Computed values

Crystal; Case; Method; Remark; Ea(molecular desorption, 250 °C) in the Arrhenius rate law [eV]; log10 of the molecular desorption rate constant in s⁻¹ at 150 °C; log10 of the molecular desorption rate constant in s⁻¹ at 250 °C; log10 of the molecular desorption rate constant in s⁻¹ at 350 °C
amorphous SiO2 with 4.1 OH per nm²; "(cyclopentadienyl)tris(dimethylamido)hafnium adsorbed on a full inhibitor layer of bis(dimethylamino)dimethylsilane (bound by SiMe2(NMe2)2 + H* → SiC4H12N* + C2H7N; 2.1 per nm²), 1.45 nm² cell"; transition-state theory on optB88-vdW//r2SCAN+rVV10; "not checked against measurements; one patch of a glass that a learned potential made; the slab has a lower form; with estimated vibrations"; 1.01; 7.1; 9.4; 10.9
amorphous Si3N4 surface with 4.3 NH2 nm⁻² and 4.3 NH nm⁻²; "tricarbonyl(trimethylenemethane)ruthenium adsorbed on a full inhibitor layer of pivalic acid (bound by tBuCOOH + NH2* → C5H9O2* + NH3; 3.4 per nm²), less one molecule per cell,, surface cell area 1.16 nm²"; transition-state theory on optB88-vdW//r2SCAN+rVV10; "not checked against measurements; one patch of a glass that a learned potential made; the slab has a lower form; with estimated vibrations"; 0.86; 7.3; 9.3; 10.6